1. In2HfCl2Br4 (C2/m): MS2 computed VBM–CBM gap 2.69 eV
2. Ga3 Ti2 Zn1 (R-3m, No. 166), at the lattice parameters of Zr2ZnGa3: rev-vdW-DF2 density of states N(E) averaged over approximately EF ± 0.2 eV 0.690 states/eV per atom
3. B1 Cs1 N2 Na2 (I4/mmm, No. 139): rev-vdW-DF2 computed VBM–CBM gap 2.45 eV
4. Ag2 Ge1 O1 Te2 (Cmc21, No. 36): GW (G₀W₀@r²SCAN) computed smallest valence-to-conduction band gap at the same k-point 0.772 eV
5. TiRu3O8 (Immm): HSE density of states N(E) averaged over approximately EF ± 0.4 eV 0.397 states/eV per atom
6. Pd1 Pt1 Si2 Zr2 (Pmn21, No. 31): PET-OMAD-S (machine-learned potential) bulk modulus B 168 GPa
7. Pt2Mg3In (Pn-3m): PET-OMat-S (machine-learned potential) ΔEf -0.62 eV/atom
8. Cu2ZnGeSe3Te (Cm): SCAN density of states N(E) averaged over approximately EF ± 0.4 eV 0.108 states/eV per atom
9. Co1 Pt7 (I4/mmm, No. 139): HSE computed VBM–CBM gap 0.00 eV
10. Cd1 Te2 Zn1 (P3m1, No. 156): TM (remark: doubtful: the cell isn't fully relaxed) ΔEf -0.32 eV/atom
11. Pb2ZnSeTe2 (I-4m2): GGA-PBEsol lowest optical phonon frequency at Γ (imaginary shown as negative) -29.86 cm⁻¹
12. Cd1 P1 Rb1 (P63/mmc, No. 194), at the lattice parameters of KCdP: r²SCAN+rVV10+SOC computed VBM–CBM gap 0.89 eV